Relaxed structures from a DFT study of interstitial Na at the threading screw (c-type) dislocation in AlN (P63mc)

They can include metastable forms and reference structures, such as a clean host or a free molecule. Learned potentials proposed many of the starting structures, and made any amorphous part.

The defect in the dipole's cell (Al336N336Na, net moment 1 μB), relaxed in r2SCAN:
673
Lattice="17.0646 -18.8737 2.4891 20.2065 18.8737 -2.4891 0 0 9.9566" pbc="T T T"
N 26.636 11.695 -1.429
N 15.844 14.317 -1.359
N 17.376 11.665 -1.343
N 20.451 11.698 -1.219
N 23.541 11.709 -1.248
N 18.901 14.41 -1.135
N 21.997 14.413 -1.076
Al 14.226 9.876 -1.014
Al 26.659 9.891 -0.883
Al 15.795 7.215 -0.812
Al 17.348 9.876 -0.766
Al 15.797 12.528 -0.84
N 20.438 17.118 -0.846
Al 25.085 7.222 -0.74
Al 20.444 9.892 -0.656
Al 23.545 9.904 -0.694
Al 25.111 12.586 -0.689
Al 18.893 7.189 -0.634
Al 21.994 7.197 -0.608
Al 18.893 12.588 -0.644
Al 21.998 12.594 -0.591
Al 17.33 15.282 -0.57
Al 17.34 4.501 -0.535
Al 23.558 4.502 -0.483
Al 20.443 4.5 -0.435
Al 20.445 15.286 -0.428
Al 18.892 1.81 -0.195
Al 21.989 1.812 -0.161
Al 25.127 1.786 -0.216
N 4.918 4.511 -0.121
Al 17.316 -0.878 0.124
Al 20.433 -0.879 0.131
Al 1.811 0.888 0.051
Al 4.899 0.884 0.069
Al 32.862 0.923 0.114
Al 35.987 0.882 0.073
N 32.821 4.491 0.148
N 7.98 4.615 0.094
Al 14.122 -0.921 0.214
Al 23.536 -0.875 0.2
Al 7.938 0.926 0.24
N 9.331 2.075 0.168
N 28.036 -2.032 0.329
Al 26.586 -0.864 0.41
N 9.595 7.203 0.413
Al 15.772 -3.575 0.51
Al 6.454 3.595 0.471
N 11.067 -4.494 0.597
Al 25.071 -3.591 0.612
N 29.684 4.423 0.649
N 11.155 4.5 0.595
N 11.15 9.882 0.566
N 29.766 -4.516 0.709
Al 11.058 1.494 0.675
Al 12.667 -3.526 0.829
Al 31.304 3.507 0.815
Al 7.976 6.345 0.813
N 12.704 7.197 0.772
Al 26.6 -6.342 0.942
Al 9.444 3.768 0.882
N 28.181 7.183 0.861
N 14.254 9.885 0.887
N 7.973 -4.479 1.044
Al 28.077 -3.739 1.045
N 31.468 -1.973 1.044
Al 29.691 -1.469 0.961
N 12.867 1.957 1.048
N 26.628 9.879 1.017
N 14.275 4.548 1.112
N 15.81 7.203 1.088
N 17.357 9.89 1.132
N 15.809 12.579 1.054
Al 11.13 -6.278 1.172
N 9.557 -1.736 1.21
N 26.597 4.487 1.158
Al 29.767 6.249 1.236
Al 11.113 6.297 1.178
N 25.061 7.201 1.156
N 20.441 9.899 1.244
N 23.529 9.906 1.206
N 25.085 12.601 1.213
Al 9.568 -8.979 1.304
Al 29.732 -6.32 1.293
N 4.894 -4.467 1.328
N 18.892 7.18 1.265
N 21.98 7.191 1.294
Al 12.668 8.987 1.332
N 18.899 12.611 1.256
N 21.99 12.61 1.309
N 17.348 15.322 1.325
N 17.337 4.47 1.365
N 23.518 4.483 1.42
Al 28.218 8.975 1.45
Al 8.011 -6.295 1.54
Al 9.561 -3.616 1.501
N 6.425 -1.77 1.511
N 34.385 -1.731 1.542
N 20.428 4.475 1.466
Al 14.224 11.671 1.477
N 20.445 15.312 1.471
Al 31.326 -3.712 1.606
N 3.343 -1.763 1.64
N 15.761 1.745 1.602
Al 12.698 3.674 1.57
Al 14.231 6.337 1.588
Al 26.642 6.305 1.635
Al 15.785 8.996 1.627
N 18.866 1.767 1.706
N 21.953 1.772 1.742
N 24.991 1.762 1.689
Al 28.121 3.589 1.713
Al 25.094 8.992 1.715
Al 17.343 11.677 1.736
Al 26.648 11.653 1.652
Al 15.786 14.362 1.705
N 27.975 1.726 1.82
Al 17.33 6.292 1.828
Al 18.891 8.984 1.803
Al 21.993 8.994 1.837
Al 23.547 11.691 1.831
Al 6.463 -3.605 1.9
N 1.8 0.931 1.95
Al 15.767 3.602 1.934
Al 20.437 6.293 1.932
Al 23.54 6.299 1.881
Al 20.442 11.69 1.858
Al 18.882 14.388 1.94
N 17.305 -0.931 2.019
N 20.429 -0.924 2.033
N 4.9 0.933 1.973
N 35.951 0.941 1.964
N 32.732 1.027 2.035
Al 25.073 3.601 2.009
Al 21.996 14.385 2.001
Al 3.351 -3.594 2.051
N 14.096 -0.977 2.135
N 23.544 -0.931 2.11
N 7.941 0.94 2.103
Al 18.876 3.6 2.105
Al 21.981 3.604 2.134
Al 7.884 -0.887 2.209
Al 32.794 -0.891 2.155
Al 10.679 -0.731 2.192
Al 14.13 0.944 2.205
Al 20.438 17.075 2.232
N 18.875 -14.367 2.302
N 18.875 -3.608 2.291
N 21.99 -3.61 2.333
N 26.636 -0.968 2.319
Al 1.792 -0.903 2.337
Al 4.89 -0.908 2.313
Al 35.947 -0.899 2.314
N 15.755 -14.36 2.37
N 15.755 -3.615 2.405
Al 29.194 0.565 2.41
Al 17.309 0.909 2.365
Al 20.414 0.912 2.42
Al 26.44 0.876 2.438
N 10.964 0.986 2.429
N 6.471 3.622 2.376
N 17.321 -11.678 2.493
N 20.431 -11.673 2.478
N 18.878 -8.982 2.523
N 17.322 -6.294 2.504
N 20.433 -6.29 2.467
N 25.099 -3.626 2.517
Al 23.487 0.917 2.451
N 23.524 -11.644 2.61
N 15.77 -8.994 2.624
N 21.983 -8.974 2.57
N 23.545 -6.3 2.582
Al 3.355 1.787 2.646
N 14.203 -11.672 2.662
N 14.21 -6.334 2.692
N 12.639 -3.68 2.734
Al 15.744 -1.766 2.749
Al 18.873 -1.779 2.702
Al 21.985 -1.78 2.747
Al 34.398 1.799 2.689
N 9.549 3.692 2.741
N 31.29 3.676 2.74
N 8.021 6.324 2.712
Al 17.325 -15.285 2.83
Al 20.424 -15.291 2.832
N 25.099 -8.995 2.76
N 26.647 -6.326 2.842
N 29.708 -1.143 2.797
Al 6.434 1.785 2.76
N 12.643 -8.986 2.872
N 28.176 -3.687 2.938
Al 25.082 -1.792 2.908
Al 14.226 -15.278 2.971
Al 18.88 -12.59 3.014
N 11.075 -11.682 2.971
Al 17.331 -4.474 2.987
Al 20.43 -4.473 2.952
Al 9.49 1.845 3.039
Al 4.909 4.488 2.955
Al 15.779 -12.584 3.102
Al 21.971 -12.585 3.075
Al 17.336 -9.89 3.136
Al 20.428 -9.883 3.113
Al 18.883 -7.178 3.085
Al 21.974 -7.175 3.129
N 11.082 -6.298 3.073
Al 23.526 -4.483 3.065
N 11.153 6.272 3.078
N 29.738 6.33 3.135
Al 23.512 -9.871 3.24
N 9.531 -8.987 3.202
Al 15.792 -7.198 3.196
N 29.773 -6.303 3.192
Al 14.244 -4.534 3.184
Al 7.975 4.519 3.226
Al 32.896 4.552 3.182
N 12.703 8.966 3.232
Al 12.668 -12.582 3.336
Al 14.23 -9.883 3.308
Al 25.064 -7.202 3.319
Al 12.73 -1.957 3.324
Al 28.14 -1.88 3.343
N 7.952 -6.327 3.44
Al 26.584 -4.532 3.369
N 9.421 -3.723 3.371
Al 31.348 1.979 3.374
N 28.186 9 3.352
N 14.261 11.66 3.375
Al 26.627 -9.885 3.495
Al 12.678 -7.196 3.471
N 31.321 -3.588 3.49
N 12.666 3.517 3.467
N 14.245 6.267 3.483
N 26.589 6.358 3.531
Al 9.561 7.187 3.485
N 15.806 8.969 3.525
Al 11.118 -9.895 3.604
Al 28.178 -7.202 3.618
N 28.079 3.796 3.562
N 25.069 9.011 3.614
Al 11.116 9.876 3.646
N 17.372 11.665 3.631
N 26.629 11.679 3.553
N 15.851 14.344 3.588
Al 11.1 -4.509 3.661
Al 11.07 4.49 3.693
Al 29.742 4.569 3.734
N 17.344 6.265 3.727
N 18.904 8.971 3.701
N 21.989 8.989 3.738
N 23.54 11.709 3.73
Al 9.563 -7.207 3.825
Al 29.718 -4.528 3.795
N 6.424 -3.573 3.809
N 10.965 -1.379 3.796
N 15.783 3.559 3.825
N 20.438 6.273 3.831
N 23.524 6.283 3.783
N 20.452 11.693 3.759
N 18.909 14.396 3.843
N 29.682 1.318 3.922
N 25.056 3.573 3.911
Al 12.658 7.182 3.862
Al 28.203 7.212 3.936
N 22.003 14.41 3.903
N 3.334 -3.567 3.95
N 18.881 3.571 4.003
N 21.974 3.574 4.033
Al 14.223 9.868 3.967
N 7.903 -0.868 4.057
N 32.804 -0.815 4.057
N 14.123 0.864 4.12
Al 26.654 9.884 4.098
Al 15.795 12.545 4.121
N 20.46 17.108 4.132
Al 7.963 -4.593 4.159
Al 9.286 -2.055 4.197
Al 31.161 -1.795 4.164
N 1.79 -0.873 4.236
N 4.878 -0.874 4.213
N 35.949 -0.865 4.209
Al 27.955 2.041 4.244
Al 14.194 4.481 4.165
Al 15.773 7.182 4.166
Al 25.076 7.234 4.239
Al 17.34 9.87 4.209
N 26.53 0.844 4.3
N 17.307 0.876 4.257
N 20.422 0.88 4.318
Al 12.458 1.763 4.28
Al 26.571 4.623 4.256
Al 18.882 7.184 4.342
Al 20.441 9.888 4.322
Al 23.542 9.906 4.284
Al 18.894 12.578 4.334
Al 25.111 12.587 4.289
Al 4.896 -4.499 4.406
N 23.512 0.879 4.352
Al 17.31 4.49 4.441
Al 21.987 7.197 4.372
Al 21.999 12.592 4.387
Al 17.342 15.26 4.41
N 3.391 1.815 4.545
Al 20.428 4.498 4.544
Al 23.534 4.505 4.5
Al 20.451 15.279 4.549
Al 6.429 -1.808 4.646
N 15.81 -1.821 4.644
N 18.902 -1.807 4.601
N 22.022 -1.807 4.649
Al 34.355 -1.792 4.598
Al 15.706 1.801 4.621
N 34.491 1.862 4.573
N 20.428 -15.257 4.731
N 17.317 -15.249 4.728
Al 3.342 -1.804 4.724
N 6.523 1.81 4.661
N 25.177 -1.811 4.815
Al 18.859 1.807 4.777
Al 21.97 1.813 4.826
Al 25.061 1.821 4.814
N 14.204 -15.228 4.861
N 18.881 -12.57 4.914
N 17.339 -4.5 4.886
N 20.451 -4.492 4.853
N 9.705 1.853 4.896
N 4.944 4.502 4.857
N 15.768 -12.559 5.001
N 21.987 -12.567 4.976
N 17.335 -9.885 5.035
N 20.439 -9.877 5.013
N 18.89 -7.187 4.985
N 21.999 -7.182 5.029
N 23.573 -4.495 4.968
Al 1.833 0.89 5.026
Al 36.022 0.901 5.026
Al 17.319 -17.079 5.127
N 23.542 -9.874 5.138
N 15.794 -7.216 5.093
N 14.271 -4.606 5.079
Al 17.353 -0.881 5.092
Al 20.452 -0.88 5.11
Al 4.94 0.882 5.057
N 8.06 4.512 5.116
N 32.946 4.679 5.073
N 12.656 -12.521 5.221
N 14.215 -9.863 5.204
N 25.108 -7.201 5.217
N 12.912 -2.069 5.158
Al 14.307 -0.925 5.24
Al 23.57 -0.873 5.186
Al 8.132 0.92 5.168
Al 33.019 0.948 5.17
N 31.637 2.167 5.23
N 26.681 -4.511 5.26
N 28.423 -1.777 5.281
Al 18.879 -14.387 5.38
N 26.661 -9.894 5.393
N 12.652 -7.192 5.372
Al 18.895 -3.573 5.371
Al 21.998 -3.572 5.413
Al 26.713 -0.836 5.39
N 9.608 7.189 5.382
Al 15.781 -14.379 5.455
N 11.094 -9.868 5.502
N 28.222 -7.212 5.517
Al 20.438 -6.27 5.546
Al 15.797 -3.591 5.471
Al 6.48 3.578 5.466
N 11.15 9.87 5.545
Al 17.339 -11.686 5.572
Al 20.43 -11.682 5.556
Al 18.888 -8.978 5.6
Al 17.345 -6.279 5.578
N 11.088 -4.494 5.562
Al 25.098 -3.568 5.612
N 11.178 4.495 5.586
N 29.756 4.585 5.607
Al 14.239 -11.661 5.731
Al 23.513 -11.671 5.698
Al 15.8 -8.992 5.703
Al 21.978 -8.972 5.651
N 9.535 -7.19 5.726
Al 23.537 -6.275 5.663
N 29.793 -4.536 5.685
Al 11.18 -1.502 5.651
Al 29.884 1.57 5.705
Al 25.078 -8.989 5.839
Al 14.271 -6.34 5.784
Al 9.579 3.521 5.804
Al 31.456 3.901 5.843
Al 8.016 6.289 5.783
N 12.701 7.182 5.759
N 28.172 7.226 5.84
Al 12.68 -8.982 5.948
Al 26.633 -6.3 5.917
Al 12.8 -3.767 5.863
N 14.255 9.866 5.865
Al 11.123 -11.661 6.042
Al 28.2 -3.589 5.981
N 9.37 -1.956 6.01
N 14.263 4.479 6.047
N 26.632 9.914 5.998
N 15.839 12.52 6.02
Al 11.127 -6.295 6.136
N 7.961 -4.545 6.063
N 31.366 -1.848 6.1
N 28.119 1.966 6.139
N 26.543 4.585 6.119
N 15.805 7.179 6.061
N 25.056 7.233 6.136
N 17.364 9.865 6.107
N 12.681 1.732 6.214
Al 11.11 6.276 6.168
Al 29.777 6.352 6.239
N 18.896 7.174 6.242
N 20.444 9.897 6.223
N 23.529 9.919 6.183
N 18.906 12.599 6.236
N 25.095 12.617 6.188
Al 9.568 -8.985 6.279
Al 29.733 -6.318 6.283
N 4.895 -4.464 6.306
N 17.339 4.472 6.343
N 21.982 7.191 6.272
Al 12.669 8.974 6.311
N 21.995 12.614 6.287
N 17.358 15.298 6.322
N 20.438 4.472 6.444
N 23.528 4.478 6.4
Al 28.216 9.011 6.434
Al 14.232 11.651 6.447
N 20.455 15.309 6.449
Al 8.006 -6.336 6.541
Al 9.539 -3.677 6.53
Al 31.322 -3.678 6.508
N 34.429 -1.782 6.5
N 6.474 -1.743 6.543
N 15.815 1.773 6.524
Al 12.678 3.612 6.502
Al 14.226 6.291 6.542
N 3.363 -1.762 6.625
Al 29.838 -1.035 6.642
Al 28.154 3.743 6.556
Al 26.632 6.355 6.647
Al 15.785 8.977 6.6
Al 26.668 11.695 6.632
N 18.894 1.77 6.677
N 22 1.771 6.723
N 25.127 1.763 6.706
Al 25.095 9.019 6.699
Al 17.361 11.643 6.714
Al 15.839 14.261 6.697
Al 17.332 6.29 6.806
Al 18.897 8.975 6.781
Al 21.998 8.995 6.815
Al 20.451 11.687 6.837
Al 23.556 11.702 6.809
Al 6.47 -3.601 6.879
N 1.846 0.929 6.926
N 36.055 0.936 6.926
Al 15.775 3.606 6.911
Al 20.442 6.291 6.91
Al 23.546 6.303 6.858
Al 18.9 14.378 6.921
N 17.354 -17.046 7.021
Al 3.357 -3.594 7.033
N 17.35 -0.929 6.998
N 20.459 -0.922 7.011
N 4.952 0.933 6.952
N 33.125 0.901 7.009
Al 25.11 3.626 7.009
Al 22.008 14.388 6.98
N 14.3 -0.943 7.106
N 23.586 -0.924 7.082
Al 32.891 -0.921 7.116
N 8.154 0.978 7.088
Al 18.885 3.601 7.08
Al 21.995 3.604 7.117
Al 8.106 -0.944 7.156
Al 11.581 0.704 7.194
N 30.27 0.71 7.228
Al 14.366 0.883 7.219
Al 20.453 17.074 7.207
N 18.893 -14.365 7.281
N 18.892 -3.606 7.271
N 22.005 -3.605 7.311
N 26.779 -0.963 7.277
Al 1.812 -0.905 7.315
Al 4.928 -0.907 7.296
Al 35.973 -0.904 7.274
Al 17.354 0.912 7.339
N 15.787 -14.345 7.354
N 20.443 -6.29 7.445
N 15.779 -3.616 7.377
N 11.265 -1.012 7.421
Al 20.449 0.914 7.396
Al 23.569 0.924 7.434
N 6.495 3.618 7.361
N 17.337 -11.669 7.471
N 20.444 -11.676 7.457
N 18.888 -8.981 7.501
N 21.994 -8.981 7.549
N 17.335 -6.292 7.479
N 25.119 -3.605 7.504
Al 26.744 0.981 7.45
N 23.549 -11.676 7.594
N 14.242 -11.612 7.631
N 15.786 -8.975 7.602
N 23.554 -6.295 7.561
Al 3.392 1.786 7.621
Al 31.653 1.915 7.642
N 25.103 -9.003 7.736
N 14.229 -6.316 7.684
N 12.696 -3.695 7.723
Al 18.902 -1.776 7.684
Al 22.012 -1.772 7.724
Al 6.51 1.768 7.696
Al 34.563 1.795 7.705
N 9.608 3.677 7.709
N 31.358 3.742 7.693
N 8.035 6.334 7.675
Al 17.344 -15.282 7.81
Al 20.443 -15.292 7.809
N 12.653 -8.963 7.848
N 26.652 -6.341 7.808
Al 15.816 -1.782 7.769
Al 14.243 -15.246 7.933
N 11.097 -11.63 7.949
Al 20.443 -4.472 7.93
N 28.21 -3.705 7.867
Al 25.134 -1.747 7.875
Al 4.923 4.481 7.937
Al 18.89 -12.588 7.993
N 11.087 -6.269 8.038
Al 17.346 -4.477 7.962
Al 23.54 -4.474 8.045
Al 12.756 -1.852 8.034
Al 15.793 -12.567 8.074
Al 21.984 -12.594 8.057
Al 17.345 -9.883 8.115
Al 20.435 -9.885 8.091
Al 18.891 -7.178 8.064
Al 21.983 -7.178 8.106
N 11.158 6.295 8.069
N 29.764 6.352 8.132
Al 23.524 -9.89 8.216
N 9.533 -8.956 8.181
Al 15.806 -7.186 8.182
N 29.77 -6.33 8.182
Al 14.275 -4.515 8.211
Al 8.004 4.533 8.155
Al 32.926 4.549 8.212
N 12.705 8.978 8.21
Al 12.725 -12.478 8.323
Al 14.249 -9.846 8.288
Al 25.068 -7.209 8.291
Al 26.604 -4.548 8.308
Al 9.523 1.954 8.293
N 28.187 9.003 8.333
N 14.262 11.664 8.347
Al 12.684 -7.175 8.444
N 7.991 -6.263 8.436
N 31.414 -3.781 8.396
N 9.572 -3.521 8.427
Al 28.089 -1.968 8.441
N 12.819 3.719 8.371
N 28.148 3.838 8.354
N 14.285 6.323 8.442
Al 26.628 -9.9 8.471
N 26.597 6.346 8.537
Al 9.563 7.191 8.468
N 15.816 8.988 8.501
Al 11.127 -9.854 8.585
Al 28.175 -7.215 8.6
N 29.871 -1.413 8.558
N 25.073 9.012 8.595
Al 11.115 9.873 8.624
Al 11.17 -4.491 8.66
Al 11.143 4.507 8.654
Al 29.761 4.548 8.672
N 17.356 6.275 8.708
N 18.909 8.973 8.682
N 21.992 8.99 8.716
Al 9.579 -7.178 8.817
Al 29.74 -4.547 8.754
N 6.453 -3.556 8.77
N 11.283 1.365 8.784
N 15.813 3.573 8.821
N 20.445 6.275 8.809
N 23.527 6.283 8.756
Al 12.675 7.198 8.829
N 3.351 -3.565 8.931
N 25.084 3.577 8.901
Al 28.214 7.204 8.917
N 32.859 -0.884 8.999
Al 30.304 0.319 8.999
N 18.9 3.573 8.979
N 21.988 3.577 9.014
Al 8.042 -4.481 9.118
N 8.114 -0.863 9.07
N 14.342 0.865 9.064
Al 31.502 -2.124 9.166
Al 9.78 -1.762 9.225
N 1.806 -0.874 9.215
N 4.93 -0.872 9.189
N 35.966 -0.869 9.178
N 17.361 0.877 9.238
Al 12.958 2.051 9.194
Al 26.68 4.542 9.198
Al 14.275 4.589 9.165
N 26.581 0.759 9.312
N 20.44 0.88 9.293
N 23.522 0.876 9.319
Al 4.924 -4.485 9.382
N 3.358 1.816 9.52
Al 6.532 -1.799 9.564
N 18.874 -1.805 9.584
N 21.993 -1.809 9.624
Al 34.401 -1.799 9.594
N 6.441 1.826 9.591
N 31.291 1.767 9.595
N 34.425 1.823 9.606
Na 28.426 2.007 9.562
N 20.445 -15.257 9.709
N 17.338 -15.25 9.712
Al 3.373 -1.801 9.694
N 15.734 -1.805 9.671
Al 15.811 1.807 9.663
N 14.228 -15.24 9.841
N 20.435 -4.493 9.831
N 25.094 -1.841 9.772
N 18.885 -12.567 9.893
N 17.314 -4.491 9.865
N 23.545 -4.51 9.944
N 12.552 -1.852 9.891
N 15.775 -12.552 9.975
N 21.992 -12.573 9.956
N 17.328 -9.875 10.015
N 20.435 -9.878 9.991
N 18.879 -7.183 9.965
N 21.987 -7.187 10.006
Al 17.374 -17.082 10.108
N 23.537 -9.881 10.113
N 15.77 -7.185 10.079
N 14.194 -4.507 10.101
N 12.68 -12.52 10.226
N 14.215 -9.855 10.188
N 25.086 -7.226 10.191
N 26.616 -4.598 10.207
N 12.64 -7.179 10.342
Al 18.879 -3.572 10.348
Al 15.796 -14.371 10.424
Al 18.893 -14.384 10.359
N 26.659 -9.894 10.372
Al 21.982 -3.574 10.389
Al 17.341 -11.679 10.549
Al 20.433 -11.683 10.534
N 11.099 -9.857 10.482
N 28.212 -7.216 10.502
Al 20.43 -6.27 10.523
Al 18.884 -8.975 10.579
Al 21.975 -8.975 10.626
Al 17.334 -6.27 10.561
Al 23.525 -6.285 10.637
Al 14.253 -11.653 10.722
Al 23.518 -11.674 10.667
Al 15.793 -8.973 10.684
N 9.538 -7.18 10.714
Al 25.068 -9.002 10.816
Al 14.231 -6.285 10.758
Al 12.681 -8.967 10.928
Al 11.138 -11.649 11.031
N 17.32 -17.056 12.01
